Calculated properties

We ran r2SCAN + transition-state theory on V_O in amorphous In-Ga-O (In:Ga = 3:1 at. ratio) (180-atom cell, configuration 4) (remark: a learned potential made the glass; not checked against measurements; corrected for the glass's own relaxation; a lower path may be missing) and found that its log10 D (cm²/s) at 100 °C, q = +2 is -19.7, its log10 D (cm²/s) at 200 °C, q = +2 is -15.8, its log10 D (cm²/s) at 300 °C, q = +2 is -13.4 and its log10 D (cm²/s) at 400 °C, q = +2 is -11.7.
We ran rev-vdW-DF2 on an ordered monolayer of the alkyne C20H38 (Si-H* + R-C≡CH → Si-CH=CHR*, R = octadecyl) on H-terminated Si(111) (one H per surface Si atom) (packing density 3.13 molecules/nm², 2 per supercell) (remark: this kind of calculation missed its lab check; such tilts were far too large) and found that its avg. tail tilt vs. surface normal is 57.5 °.